* beta-silicon nitride (P6₃/m), silicon-hydrogen pair (Si_N–Hᵢ), charge 0, on the N site with 3 Si at 1.73 to 1.74 Å, atom: N with 3 Si at 1.71 to 1.76 Å, 2.8 Å from the defect: PBEsol ΔSCF on r²SCAN geometries (remark: such values missed their lab check) nitrogen 1s core-electron binding energy minus its value at the same site in the defect-free lattice -0.27 eV, N 1s core-level shift with respect to the site-averaged pristine bulk value -0.17 eV